Simulation summary

- GdCrSeO6 (space group P-31c): r2SCAN+U shifted to the HSE06 gap ordinary index no at 589 nm (E ⊥ c) 2.08, refractive index n in the crystallographic c direction at λ = 589 nm 1.98
- C23H45N3O3 (space group P1): r2SCAN+rVV10 shifted to the HSE06 gap refractive index at 28° from [001] at a wavelength of 589 nm 1.56, RI at 589 nm (vibration direction 23° from b) 1.62, n (λ = 589 nm, E at 30° to a) 1.65
- CuC10N2H8Br4 (space group P-1): r2SCAN+rVV10 shifted to the HSE06 gap RI at 589 nm (vibration direction 32° from b) 1.80, refractive index at 30° from [001] at a wavelength of 589 nm 1.90, n (λ = 589 nm, E at 41° to a) 2.03
- RbPSeS2 (space group Immm): r2SCAN+rVV10 shifted to the HSE06 gap na(589 nm) 2.37, refractive index at 589 nm for light polarized along b 2.23, refractive index n in the crystallographic c direction at λ = 589 nm 2.44
- orthorhombic Bi4Ti3O12 (space group Aea2): r2SCAN shifted to the HSE06 gap+SOC na(589 nm) 2.50, refractive index at 589 nm for light polarized along b 2.55, refractive index n in the crystallographic c direction at λ = 589 nm 2.49 [experiment: Bi4Ti3O12 (phase not stated): refractive index = 2.6725 (at 589 nm)]
- Tl2PtU3O12 (space group R-3m): r2SCAN shifted to the HSE06 gap ordinary index no at 589 nm (E ⊥ c) 2.23, refractive index n in the crystallographic c direction at λ = 589 nm 2.34
- K2BaPu3O12 (space group P-1): r2SCAN shifted to the HSE06 gap refractive index at 29° from [001] at a wavelength of 589 nm 2.07, n (λ = 589 nm, E at 52° to a) 2.18, RI at 589 nm (vibration direction 61° from b) 2.26
- LaMgAuTe3 (space group P21/m): r2SCAN+rVV10 shifted to the HSE06 gap refractive index n for 589 nm light polarised nearly normal to the b–c plane 3.80, refractive index at 589 nm for light polarized along b 4.04, refractive index at 3° from [001] at a wavelength of 589 nm 4.09
- Ba3Ga4O9 (space group P-1): r2SCAN shifted to the HSE06 gap refractive index at 28° from [001] at a wavelength of 589 nm 1.78, RI at 589 nm (vibration direction 38° from b) 1.79, n (λ = 589 nm, E at 41° to a) 1.80
- Cs2GaNpBr6 (space group C2/m): r2SCAN+rVV10 shifted to the HSE06 gap refractive index at 589 nm for light polarized along b 1.85, n (λ = 589 nm, E at 25° to a) 1.85, refractive index at 11° from [001] at a wavelength of 589 nm 1.89
- Ti2ON2 (space group P1): r2SCAN shifted to the HSE06 gap refractive index at 25° from [001] at a wavelength of 589 nm 3.29, n (λ = 589 nm, E at 44° to a) 3.31, RI at 589 nm (vibration direction 33° from b) 3.35
- RbKUF6 (space group P-31c): r2SCAN+U shifted to the HSE06 gap ordinary index no at 589 nm (E ⊥ c) 1.43, refractive index n in the crystallographic c direction at λ = 589 nm 1.41
- BI3 (space group P63/m): r2SCAN+rVV10 shifted to the HSE06 gap ordinary index no at 589 nm (E ⊥ c) 2.24, refractive index n in the crystallographic c direction at λ = 589 nm 1.83 [experiment: refractive index = 2.32]
- C9H14N4NiS4 (space group P-1): r2SCAN+rVV10 shifted to the HSE06 gap n (λ = 589 nm, E at 25° to a) 1.66, refractive index at 39° from [001] at a wavelength of 589 nm 2.12, refractive index n for 589 nm light polarised nearly perpendicular to (010) 2.21
- Na2C6O4Br2·4H2O (space group P-1): r2SCAN+rVV10 shifted to the HSE06 gap refractive index n for 589 nm light polarised nearly normal to the b–c plane 1.60, refractive index at 5° from [001] at a wavelength of 589 nm 1.88, RI at 589 nm (vibration direction 24° from b) 2.25
- In2CrBr8 (space group C2/m): r2SCAN+U+rVV10 shifted to the HSE06 gap refractive index at 589 nm for light polarized along b 1.89, n (λ = 589 nm, E at 42° to a) 1.98, refractive index at 43° from [001] at a wavelength of 589 nm 2.02
- ThAgAsO (space group P4/nmm): r2SCAN shifted to the HSE06 gap ordinary index no at 589 nm (E ⊥ c) 4.20, refractive index n in the crystallographic c direction at λ = 589 nm 4.42
- Sc3GaO6 (space group R-3): r2SCAN shifted to the HSE06 gap ordinary index no at 589 nm (E ⊥ c) 1.99, refractive index n in the crystallographic c direction at λ = 589 nm 1.98
- SrMn3(CO3)4 (space group R32): r2SCAN+U shifted to the HSE06 gap ordinary index no at 589 nm (E ⊥ c) 1.79, refractive index n in the crystallographic c direction at λ = 589 nm 1.59
- GaSBr (space group Pca21): r2SCAN+rVV10 shifted to the HSE06 gap na(589 nm) 2.17, refractive index at 589 nm for light polarized along b 2.19, refractive index n in the crystallographic c direction at λ = 589 nm 2.21
- Rb2SrNp2O7 (space group I4/mmm): r2SCAN shifted to the HSE06 gap ordinary index no at 589 nm (E ⊥ c) 2.00, refractive index n in the crystallographic c direction at λ = 589 nm 1.99
- NaCrU2O8 (space group Cmmm): r2SCAN+U shifted to the HSE06 gap na(589 nm) 2.38, refractive index at 589 nm for light polarized along b 2.07, refractive index n in the crystallographic c direction at λ = 589 nm 2.40
- Rb2GeS3 (space group C2/m): r2SCAN+rVV10 shifted to the HSE06 gap refractive index at 589 nm for light polarized along b 1.93, n (λ = 589 nm, E at 9° to a) 2.04, refractive index approximately perpendicular to (001) at a wavelength of 589 nm 2.05
- ordered La2Se0.5S2.5 (space group Immm): r2SCAN+rVV10 shifted to the HSE06 gap na(589 nm) 2.63, refractive index at 589 nm for light polarized along b 2.68, refractive index n in the crystallographic c direction at λ = 589 nm 2.60
- NaMgAlCl6 (space group P-31c): r2SCAN shifted to the HSE06 gap ordinary index no at 589 nm (E ⊥ c) 1.72, refractive index n in the crystallographic c direction at λ = 589 nm 1.70
- NaZnAsO4·2H2O (space group P-1): r2SCAN shifted to the HSE06 gap RI at 589 nm (vibration direction 39° from b) 1.61, n (λ = 589 nm, E at 51° to a) 1.62, n (λ = 589 nm, E at 46° to a) 1.65
- ZnCo2F6 (space group P-31m): r2SCAN+U shifted to the HSE06 gap ordinary index no at 589 nm (E ⊥ c) 1.58, refractive index n in the crystallographic c direction at λ = 589 nm 1.54
- NiAuF6 (space group C2/c): r2SCAN+U shifted to the HSE06 gap n (λ = 589 nm, E at 38° to a) 2.10, refractive index at 589 nm for light polarized along b 2.19, refractive index at 35° from [001] at a wavelength of 589 nm 2.51
- LiSr2Fe2N3 (space group C2/c): r2SCAN shifted to the HSE06 gap refractive index at 589 nm for light polarized along b 2.88, refractive index at 41° from [001] at a wavelength of 589 nm 2.95, n (λ = 589 nm, E at 37° to a) 3.90
- K2NdErTe4 (space group P2/m): r2SCAN+rVV10 shifted to the HSE06 gap refractive index n for 589 nm light polarised normal to (001) 2.61, na(589 nm) 2.95, refractive index at 589 nm for light polarized along b 2.95
- ordered LiTa0.5Nb0.5S2 (space group P-6m2): r2SCAN shifted to the HSE06 gap ordinary index no at 589 nm (E ⊥ c) 5.15, refractive index n in the crystallographic c direction at λ = 589 nm 3.12
- CsKMnBr4 (space group P21/m): r2SCAN+U+rVV10 shifted to the HSE06 gap refractive index at 589 nm for light polarized along b 1.74, refractive index n for 589 nm light polarised nearly normal to the b–c plane 1.75, refractive index at 4° from [001] at a wavelength of 589 nm 1.76